Calculated properties

r²SCAN+D3(BJ) predicts that Nb2FeS6 (Cm, monoclinic) has a volume of 18 Å³ per atom.
PBEsol predicts that a tantalum-on-aluminum substitution (Ta(Al)) in AlCuPt2 (P4/mmm, tetragonal) (1/8 substitution) has a density of states within about 0.4 eV of the Fermi level of 0.236 states/eV per atom.
vdW-DF3-opt2 predicts that a (010)-oriented surface of Hg2SnCs2Te4 (C2/m, monoclinic) (9.4 Å thick film) (remark: doubtful: it includes the strain energy of another functional's geometry) has a surface energy of 0.3 J/m².
r²SCAN+SOC gives SrHfPt (P4/nmm) a density of states within about 0.2 eV of the Fermi level of 0.856 states/eV per atom.
r²SCAN+SOC gives a neutral vanadium vacancy defect (Va(V)) (site 1 of 3) in W11V5 (P4/mmm, tetragonal) (simulation box of 32 atoms) a density of states within about 0.4 eV of the Fermi level of 0.592 states/eV per atom.
LDA gives a (11-20)-oriented surface of ZnHgS2 (R3m, rhombohedral) (7.9 Å thick film) an ionization potential of 6.1 eV.
WC predicts that a (100)-oriented surface of bismuth selenide (Bi2Se3) (P2_1/m, monoclinic) (14.4 Å thick film) (remark: doubtful: it includes the strain energy of another functional's geometry) has a surface energy of 0.1 J/m².
PBEsol predicts that CuKS (Pnma, orthorhombic) (remark: doubtful) has a hole mass (harmonic mean over directions) of 0.932 m_e.
HSE06 gives a neutral arsenic-on-palladium antisite defect (As(Pd)) (12-fold site) in InPd7Sb2As2 (C2/m, monoclinic) (simulation box of 48 atoms) a density of states within about 0.4 eV of the Fermi level of 0.270 states/eV per atom.
r2SCAN gives a sheet of Zr3TiS8 a lattice constant a of 7.263 Å and a height between the outermost atoms of 2.917 Å.
r2SCAN predicts that a (001)-oriented surface of ThNa2K2O4 (C2/m, monoclinic) (7.1 Å thick film) has a surface energy of 0.3 J/m².
HSE06 predicts that a tin-on-tantalum substitution (Sn(Ta)) in tantalum disulfide (TaS2) (R-3m, rhombohedral) (1/8 substitution) (remark: doubtful: it includes the strain energy of another functional's geometry) has a substitution energy of 3.4 eV.